Calculated properties

DFT-r2SCAN predicts that Sn₆Cu₂₃ [Fm3̄m] has a crystal density of 8.82 g/cc, a signed distance to the hull of all other phases (positive above) of 63 meV/atom, a cohesive energy of 3.70 eV/atom and a density of states at the Fermi level of 0.33 per eV per atom.
DFT-r2SCAN gives Ca2Rh2Sb [C2/c] a magnetic moment per atom of 0.00 μ_B/atom.